r2SCAN+rVV10 with HSE06 band edges predicts that W(110) deposited on TiO2-terminated SrTiO3(001) has a Schottky barrier to the conduction band of 0.149 eV. r²SCAN predicts that Ca4Bi2O9 (P63/m, #176) has an atomic volume of 16 A^3/atom. r²SCAN predicts that ErTaIr6(201) surface (P4/mmm, #123) has a γ_surf of 2.5 J m⁻². r2SCAN+rVV10 with HSE06 band edges gives the GaS(0001) [P63/mmc]/LaBr3(10-10) [P63/m] interface a valence band offset ΔE_v (positive if lower in LaBr3) of 1.65 eV and a conduction band offset ΔE_c (positive if lower in LaBr3) of -0.471 eV. r2SCAN+rVV10 gives SmRh(100) [Pm-3m] on a BAs(100) [F-43m] substrate, lattice match 2 a minimum interfacial distance of 2.04 angstrom and an interfacial dipole energy of -0.606 eV. a dielectric-dependent hybrid with spin–orbit coupling predicts that the La0.5Bi0.5LuO3/KNb0.75Sb0.25O3 interface (substrate: Sr0.5Pb0.5Zr0.5Sn0.5O3(001)) (remark: this method failed a lab check: barrier for electrons) has a conduction band offset ΔE_c (positive if lower in La0.5Bi0.5LuO3) of -1.86 eV. r2SCAN+rVV10 gives Fd-3m SrPd2(110) on Pnma CaZrO3(100) (remark: this method failed a lab check: work of separation) a work of separation (WoS) of 1.50 J m⁻². r2SCAN+rVV10 predicts that WC(11-20) [P-6m2] on a SnO2(101) [P42/mnm] substrate, lattice match 2 has a minimum interfacial distance of 1.95 angstrom and an interfacial dipole energy of -1.22 eV. r²SCAN predicts that a Ca3Pt gate electrode on a-HfSiO4 (remark: a learned potential made the glass; this method failed a lab check: effective work function on HfO₂) has an EWF of 3.73 eV. r2SCAN+rVV10 with HSE06 band edges gives monolayer MoTe2 stacked on monolayer WSe2 (remark: this method failed a lab check: barrier for holes) a valence band offset ΔE_v (positive if lower in MoTe2) of -0.125 eV. r2SCAN+rVV10 with HSE06 band edges predicts that P21/m V2O5(001) on I41/amd ScVO4(100) has a valence band offset ΔE_v (positive if lower in ScVO4) of -1.69 eV and a conduction band offset ΔE_c (positive if lower in ScVO4) of -3.00 eV. r2SCAN+rVV10 gives WC(10-10) [P-6m2] on a LaSn3(110) [Pm-3m] substrate a work of separation (WoS) of 2.21 J m⁻², a minimum interfacial distance of 2.26 angstrom and a contact potential difference (CPD) of 2.19 eV. HSE06 with spin–orbit coupling predicts that the In0.4375Ga0.5625As0.4375Sb0.5625/InAlSb (25% In) interface (substrate: InAs(001)) has a conduction band offset ΔE_c (positive if lower in In0.4375Ga0.5625As0.4375Sb0.5625) of 0.897 eV, a valence band offset ΔE_v (positive if lower in In0.25Al0.75Sb) of 0.0222 eV, a computed energy gap of In0.4375Ga0.5625As0.4375Sb0.5625 of 0.307 eV and a computed energy gap of In0.25Al0.75Sb of 1.23 eV. r2SCAN+rVV10 with HSE06 band edges predicts that the ZnO(11-20) [P63mc]/InGaN2(100) [Pmc21] [wurtzite (11-20)] interface, lattice match 3 has a valence band offset ΔE_v (positive if lower in InGaN2) of -0.964 eV and a conduction band offset ΔE_c (positive if lower in InGaN2) of -0.0366 eV. r2SCAN+rVV10 predicts that Ti3Al(20-21) [P63/mmc] on a CuI(110) [F-43m] substrate (remark: this method failed a lab check: work of separation) has a work of separation (WoS) of 1.68 J m⁻². HSE06 with r2SCAN's spin-orbit shift gives BiOBr on MoO3 a computed energy gap of MoO3 of 3.04 eV and a computed energy gap of BiOBr of 3.08 eV. r2SCAN+rVV10 gives double-layer RhNiTe4 a k_n of 93.5 GPa/nm, a k_s of 21.2 GPa/nm and an interlayer gap between outermost atomic planes of 2.64 angstrom. r2SCAN+rVV10 gives Ag2F(01-11) [P-3m1] on a SrBi2O4(100) [C2/m] substrate a minimum interfacial distance of 2.68 angstrom and an interfacial dipole energy of 1.16 eV. r2SCAN+rVV10 gives bilayer AgC2S2O6F6 (remark: this method failed a lab check: normal stiffness) a k_n of 49.3 GPa/nm. r2SCAN+rVV10 with HSE06 band edges gives P-3m1 MgO2H2(0001) on P-43m Cu3NbS4(110) a valence band offset ΔE_v (positive if lower in Cu3NbS4) of -0.949 eV and a conduction band offset ΔE_c (positive if lower in Cu3NbS4) of 3.02 eV. r2SCAN+rVV10 gives F-43m YNiBi(110) on Fd-3m La2Hf2O7(110) a work of separation (WoS) of 0.866 J m⁻², a minimum interfacial distance of 1.95 angstrom and an interfacial dipole energy of 1.68 eV. r2SCAN+rVV10 with HSE06 band edges gives a TiSi2(010) [Cmcm]/ZnSiAs2(100) [I-42d] Schottky contact (remark: this method failed a lab check: a barrier's change between two metals on one substrate) a Schottky barrier to the conduction band of 1.17 eV and a Schottky barrier to the valence band of 0.526 eV. r2SCAN+rVV10 gives V(110) deposited on NaTaO3(001) an interface spacing of 1.20 angstrom. HSE06 with spin–orbit coupling predicts that In0.625Ga0.375As0.6875P0.3125/In0.25Al0.75As on InP(001) has a conduction band offset ΔE_c (positive if lower in In0.625Ga0.375As0.6875P0.3125) of 0.724 eV, a valence band offset ΔE_v (positive if lower in In0.25Al0.75As) of 0.220 eV, a computed energy gap of In0.625Ga0.375As0.6875P0.3125 of 0.810 eV and a computed energy gap of In0.25Al0.75As of 1.75 eV.